{"formula": "tetragonal CaBe2N2 (calcium beryllium nitride)", "sg": "I4/mcm", "xc": "r2SCAN meta-GGA", "formation energy [eV atom⁻¹]": -1.27}
{"formula": "A15 AuNb3", "xc": "r2SCAN meta-GGA", "formation energy [eV atom⁻¹]": -0.13}
{"formula": "TaIr7", "sg": "Fm-3m", "xc": "r2SCAN meta-GGA", "formation energy [eV atom⁻¹]": -0.33}
{"formula": "YMoN3", "sg": "C2/c", "xc": "r2SCAN meta-GGA", "formation energy [eV atom⁻¹]": -1.12}
{"formula": "monoclinic La4IrO7 (lanthanum iridium oxide)", "sg": "C2/m", "xc": "r2SCAN meta-GGA", "formation energy [eV atom⁻¹]": -3.15}
{"formula": "tetragonal TaO2 (tantalum(IV) oxide)", "sg": "I4_1/a", "xc": "r2SCAN meta-GGA", "formation energy [eV atom⁻¹]": -2.85}
{"formula": "triclinic Hf7ZrO16 (hafnium zirconium oxide)", "sg": "P-1", "xc": "r2SCAN meta-GGA", "formation energy [eV atom⁻¹]": -3.79}
{"formula": "cubic CaY2O4 (calcium yttrium oxide)", "sg": "Fd-3m", "xc": "r2SCAN meta-GGA", "formation energy [eV atom⁻¹]": -3.63}
{"formula": "monoclinic Na2ZnSiO4 (sodium zinc orthosilicate)", "sg": "Pc", "xc": "r2SCAN meta-GGA", "formation energy [eV atom⁻¹]": -2.35}
{"formula": "tetragonal Zr4O5N2", "sg": "I4cm", "xc": "r2SCAN meta-GGA", "formation energy [eV atom⁻¹]": -3.13}
{"formula": "ZnSnAsP", "sg": "Cc", "xc": "r2SCAN meta-GGA", "formation energy [eV atom⁻¹]": -0.27}
{"formula": "orthorhombic perovskite potassium calcium trifluoride", "xc": "r2SCAN meta-GGA", "formation energy [eV atom⁻¹]": -3.72}
{"formula": "EuSO4", "sg": "Pnma", "xc": "r2SCAN meta-GGA", "formation energy [eV atom⁻¹]": -2.35}
{"formula": "orthorhombic FeNbTe2 (iron niobium telluride)", "sg": "Pmna", "xc": "r2SCAN+rVV10", "formation energy [eV atom⁻¹]": -0.35}
{"formula": "orthorhombic RbDy2CuSe4 (rubidium dysprosium copper selenide)", "sg": "Cmcm", "xc": "r2SCAN+rVV10", "formation energy [eV atom⁻¹]": -1.77}
{"formula": "rhombohedral RbYO2 (rubidium yttrium oxide)", "sg": "R-3m", "xc": "r2SCAN meta-GGA", "formation energy [eV atom⁻¹]": -2.96}
{"formula": "monoclinic Pb3ZrTi2O9 (lead zirconium titanium oxide)", "sg": "Cm", "xc": "r2SCAN meta-GGA", "formation energy [eV atom⁻¹]": -2.59}
{"formula": "trigonal GeB2O3F2", "sg": "P31m", "xc": "r2SCAN+rVV10", "formation energy [eV atom⁻¹]": -2.47}
{"formula": "CsLaCdTe3", "sg": "Cmcm", "xc": "r2SCAN+rVV10", "formation energy [eV atom⁻¹]": -1.37}
{"formula": "RuN2", "sg": "Pnnm", "xc": "r2SCAN meta-GGA", "formation energy [eV atom⁻¹]": 0.26}
{"formula": "LaGd3O4Cl4", "sg": "Amm2", "xc": "r2SCAN meta-GGA", "formation energy [eV atom⁻¹]": -3.40}
{"formula": "monoclinic Ca6Se5 (calcium selenide)", "sg": "C2/m", "xc": "r2SCAN+rVV10", "formation energy [eV atom⁻¹]": -2.08}
{"formula": "Ce4B2N5", "sg": "C2/m", "xc": "r2SCAN meta-GGA", "formation energy [eV atom⁻¹]": -1.58}
{"formula": "monoclinic Mo8P5 (molybdenum phosphide)", "sg": "Pm", "xc": "r2SCAN meta-GGA", "formation energy [eV atom⁻¹]": -0.52}
{"formula": "SrTaO3", "sg": "P4/mbm", "xc": "r2SCAN meta-GGA", "formation energy [eV atom⁻¹]": -3.12}
{"formula": "rhombohedral CaSn2N2 (calcium tin nitride)", "sg": "R-3m", "xc": "r2SCAN+rVV10", "formation energy [eV atom⁻¹]": -0.46}
{"formula": "spinel CuRh2S4", "sg": "Fd-3m", "xc": "r2SCAN meta-GGA", "formation energy [eV atom⁻¹]": -0.58}
{"formula": "tetragonal LaAl4 intermetallic", "sg": "I4/mmm", "xc": "r2SCAN meta-GGA", "formation energy [eV atom⁻¹]": -0.38, "measured": "LaAl4 (β'): formation enthalpy = -176 kJ/mol"}
{"formula": "cubic BaBiO3 (barium bismuth oxide)", "sg": "Pm-3m", "xc": "r2SCAN meta-GGA", "formation energy [eV atom⁻¹]": -1.97}
{"formula": "cubic ScZr6N8 (scandium zirconium nitride)", "sg": "Fm-3m", "xc": "r2SCAN meta-GGA", "formation energy [eV atom⁻¹]": -1.90}
{"formula": "rhombohedral Ti8O13 (titanium oxide)", "sg": "R-3", "xc": "r2SCAN+U", "formation energy [eV atom⁻¹]": -3.17}
{"formula": "Cd2ZnS3", "sg": "Imm2", "xc": "r2SCAN meta-GGA", "formation energy [eV atom⁻¹]": -0.85}